{"compound": "a-InGaZnO4", "system": "Zn atom (bonded to 5 O; 2.42 Å from the defect) at an O vacancy (charge +2; the missing O was bonded to 1 In and 3 Zn; nearest metals Zn at 2.0 Å, In at 2.2 Å, Zn at 2.4 Å, Zn at 2.7 Å and Zn at 3.3 Å)", "method": "LAK on r2SCAN geometries", "remark": "such values missed their lab check; a learned potential made the glass; includes a lasting rearrangement of the glass", "⁶⁷Zn NQCC (C_Q) [MHz]": -22.9}